At the r2SCAN+U shifted to the HSE06 gap level, SnFeCo₂O₆ (R3) shows a n∞ of 2.27, a high-frequency dielectric constant of 5.14, a RI at 589 nm of 2.38, a birefringence in the long-wavelength limit of 0.043, a Δn(589 nm) of 0.050 and a V-number of 13.